PBE+D3(BJ) gives K2Si2O5 (space group I41/a) (remark: doubtful) a direction-averaged hole mass mh (harmonic mean) of 5.625 m_0.
RPBE gives SnAl2HfO6 (space group P4/mmm) (remark: doubtful) a direction-averaged hole mass mh (harmonic mean) of 0.378 m_0.
PBE+D3 gives rhombohedral AlGa2InO6 (space group #146) (-3% equibiaxial strain in (0001)) (remark: doubtful) a direction-averaged hole mass mh (harmonic mean) of 2.170 m_0.
GGA-PBEsol gives rhombohedral HfTiMg2O6 (space group #146) (remark: doubtful) a direction-averaged hole mass mh (harmonic mean) of 2.849 m_0.
WC gives tetragonal PbSi9 (space group #82) (under +3.6% shear between [110] and [001]) (remark: doubtful: the gap is so narrow that the bands may be inverted) a direction-averaged hole mass mh (harmonic mean) of 0.213 m_0.
r²SCAN gives monoclinic SnHfSi2O8 (space group #3) (remark: doubtful) a direction-averaged hole mass mh (harmonic mean) of 2.482 m_0.
DFT-LDA predicts that orthorhombic LiGaBr4 (lithium tetrabromogallate) (space group #65) has a direction-averaged hole mass mh (harmonic mean) of 0.962 m_0.
GGA-PBEsol predicts that tetragonal ScSi2TaO8 (space group #119) (-0.75% equibiaxial strain in (110)) (remark: doubtful) has a direction-averaged hole mass mh (harmonic mean) of 2.266 m_0.
DFT-LDA predicts that tetragonal SnZnBeGeP4 (space group #82) (under +2.25% shear between [001] and [110]) has a direction-averaged hole mass mh (harmonic mean) of 0.221 m_0.
GGA-PBE predicts that YLuAl2O6 (space group P-3m1) (-0.8% biaxial strain in the (10-10) plane) has a direction-averaged hole mass mh (harmonic mean) of 1.235 m_0, a strain energy per atom of 1.296 meV/atom and an average in-plane stress (σxx + σyy)/2 (tensile > 0) of -2.253 GPa.
GGA-PBE gives rhombohedral InGaZnO4 (IGZO) (space group #160) (remark: doubtful) a direction-averaged hole mass mh (harmonic mean) of 1.009 m_0.
rev-vdW-DF2 gives orthorhombic Pb2ZrTiO6 (PZT 50/50) (space group #25) (remark: doubtful) a direction-averaged hole mass mh (harmonic mean) of 0.530 m_0.
GGA-PBE gives monoclinic La2Cl3Br3 (space group #6) (remark: doubtful) a direction-averaged hole mass mh (harmonic mean) of 1.078 m_0.
r2SCAN+rVV10 gives low cristobalite (silicon dioxide) a direction-averaged hole mass mh (harmonic mean) of 1.996 m_0.
GGA-PBE predicts that monoclinic GeSi2N4 (space group #6) (+0.8% equibiaxial strain in (001)) has a direction-averaged hole mass mh (harmonic mean) of 1.150 m_0, a strain energy per atom of 1.705 meV/atom and an average in-plane stress (σxx + σyy)/2 (tensile > 0) of 3.149 GPa.
GGA-PBE gives orthorhombic Ti2Mg3O7 (space group #36) (+2.4% equibiaxial strain in (001)) a direction-averaged hole mass mh (harmonic mean) of 1.096 m_0.